DFT results

Formula; Symmetry; Method; Compression modulus [GPa]
Rh3Ta2Y; No. 123; HSEsol; 162